DFT results

- La5Ge3C (P63/mcm), (11-21) surface plane: r²SCAN E_surf 0.85 J/m2
- LiCu3S2 (Pn-3m), (111) surface: r²SCAN E_surf 0.22 J/m2
- Fe2AlN3 (P3m1): r2SCAN+rVV10 net spin moment 0.00 Bohr magnetons per atom
- LiZnBeAlS4 (I-4): r²SCAN density ρ 2.72 g/cm3, energy above the convex hull of competing phases 26 meV atom⁻¹, atomisation energy per atom 4.04 eV atom⁻¹
- AgCuMgSiTe4 (Pc): r²SCAN optical dielectric constant calculated with r2SCAN 8.34
- ordered Ta1.5Nb0.5Si (Cmmm), (100) surface plane: r²SCAN workfunction 4.55 eV
- TiNiSi-type TiPtGe, O_i: r²SCAN binding energy E_b of one inserted O atom 1.79 eV, effective volume of one added oxygen atom 9.1 Å³, change in the cell's net magnetic moment due to a single oxygen interstitial 0.00 μB
- spinel Zn2SiO4: r²SCAN density ρ 5.48 g/cm3, energy above the convex hull of competing phases 100 meV atom⁻¹, atomisation energy per atom 4.87 eV atom⁻¹ [experimental value: Zn2SiO4 (willemite, R-3): density 4 g/cm³ (specific gravity)]
- WReSi4 (P4/mmm): r²SCAN net spin moment 0.00 Bohr magnetons per atom
- K2BaGe4B14N14 (P3): HSE06 computed bandgap energy 1.68 eV
- LiPdAl2 (Fm-3m), (111) surface: r²SCAN E_surf 1.25 J/m2
- Bi3FeO7 (P21), (010) surface: r2SCAN+U+rVV10 (remark: perhaps lowered by a distortion) E_surf 0.76 J/m2
- Ta13InS2 (P4/mmm): r²SCAN density ρ 14.12 g/cm3, energy above the convex hull of competing phases 51 meV atom⁻¹, atomisation energy per atom 7.21 eV atom⁻¹, D(E_F) 0.91 per eV per atom
- CaLaYO4 (Pnma): r²SCAN density ρ 5.38 g/cm3, energy above the convex hull of competing phases 48 meV atom⁻¹, atomisation energy per atom 6.64 eV atom⁻¹
- K3Y2(AsO4)3 (Ia-3d): HSE06 net spin moment 0.00 Bohr magnetons per atom
- MgAl4As4Te (Pmn21): HSE06 computed bandgap energy 1.97 eV
- CsRbNi18In16Sb4 (R3m): r2SCAN+rVV10 volume per atom 19.1 A^3/atom
- Mg3RuO4 (I-43m): HSE06 computed E_g^dir 3.27 eV, bandgap calculated with spin–orbit coupling (SOC) 3.20 eV
- Lu2TaS6 (P-31m), (10-10) surface plane: r2SCAN+D4 E_surf 0.41 J/m2
- ScTaN2 (P63/mmc): r²SCAN volume per atom 10.7 A^3/atom
- YMoB4 (Pbam), (211) surface plane: HSE06, as a correction to r2SCAN+rVV10 ionization energy of the lowest-energy surface (HSE06) 4.36 eV, EA (HSE06) 3.84 eV
- MnTi2O6 (Pbcn): r²SCAN (remark: the magnetic order is undecided) maximum local magnetic moment 2.46 μB, volume magnetization μ_0M 0.40 T, lowest energy among non-FM spin configurations, referenced to FM 0.0 meV per magnetic atom
- ordered In0.75Ga1.25O3 (Ia-3d): r²SCAN density ρ 6.62 g/cm3, energy above the convex hull of competing phases 44 meV atom⁻¹, atomisation energy per atom 4.73 eV atom⁻¹
- ZnGaAl2SiN5 (P21): HSE06 computed E_g^dir 4.85 eV, bandgap calculated with spin–orbit coupling (SOC) 4.84 eV, density ρ 4.53 g/cm3, energy above the convex hull of competing phases 9 meV atom⁻¹